Calculated properties

Crystal; Symmetry; Case; Functional; Remark; Result
CaYBiSe4; P2/m; (10-1) surface; r²SCAN+rVV10; -; surface energy γ 0.6 J/m^2
Lu3P2S; P-3m1; (10-12) face; DFT (r2SCAN); -; non-dissociative NH3 adsorption energy with the r2SCAN functional -1.07 eV
β-gallium monosulfide; -; -; an optimally tuned hybrid (PBE-based); -; "tuned short-range exact-exchange mixing parameter 28.0 %; spread of the Wannier function used for tuning 2.27 Å²"
Ta3AlB8; P6/mmm; -; a learned potential, on slabs that it relaxed and DFT didn't; -; "⟨γ⟩_Wulff (MLIP-relaxed slabs, not DFT-relaxed) 2.29 J/m^2; surface area share of the dominant form in the equilibrium morphology (slabs relaxed by ML potential, not DFT) 45 %; flatness of the Wulff construction from slabs optimized with a machine-learned interatomic potential and not with DFT 1.07; Wulff shape elongation (MLIP-relaxed slabs, no DFT relaxation) 1; Wulff shape sphericity (MLIP-relaxed slabs, no DFT relaxation) 0.94"
ZnVO3; C2/c; -; r²SCAN+U; the magnetic order is undecided; magnetization M 0.2 μB per atom
Mg15NbSi16O48; Cm; (111) face; DFT (r2SCAN); may be polar; surface energy γ 0.9 J/m^2
SnTe3; P4/mmm; -; r²SCAN+rVV10; -; "modulus of rigidity 14 GPa; Young's modulus (Y) 38 GPa"
Mn2FeTaO6; R3; -; r²SCAN+U; -; magnetization M 0.0 μB per atom